DFT results

Si-I, complex formed by a zinc substitutional and the chromium interstitial, net magnetization 3 μB (q = +1), 4 μB (q = 0)
functional: HISS + one-dimensional multiphonon theory with HSE06 coupling
remark: other routes probably dominate; depends on where the coupling is taken; such values missed their lab check badly, and real capture can be far faster
direct multiphonon-emission cross section for valence-band hole capture at room temperature, q = 0: 2e-19 cm²

sinoite (Si2N2O), complex formed by substitutional phosphorus on the silicon site and substitutional phosphorus on the silicon site, charge -1, spin 1/2, about C1 symmetry, nucleus: N with 2 Si at 1.71 to 1.74 Å and 1 P at 1.73 Å, 1.73 Å from the atom with the most spin
functional: HSE06
remark: this charge is never the stable one
spin-up minus spin-down p occupation in the atom's PAW sphere: 0.031 electrons

BN (F-43m, #216), substitutional As on the N site at a perfect screw dislocation, b = 1/2⟨110⟩, u = ⟨110⟩, minimum-energy core found, linear defect density of one per 10.2 Å
functional: dielectric-dependent r²SCAN hybrid on r²SCAN geometries
remark: the same calculation in r2SCAN missed its lab check in Si
binding energy to the dislocation in charge state 0 (positive = attractive): 1.16 eV

F on O's site in amorphous InGaZnO4 (cooled at 3 K/ps), at an O site originally bonded to Ga at 1.89 Å, Ga at 1.89 Å, Ga at 1.92 Å
functional: HSE06 (relaxed in HSE06)
remark: a learned potential made the glass; not checked against measurements; one site in one model; includes a lasting rearrangement of the glass
Fermi level, counted upwards from the conduction band minimum, at which the ion takes two electrons and parts into a neutral O vacancy and a distant ion (charge +1): 0.92 eV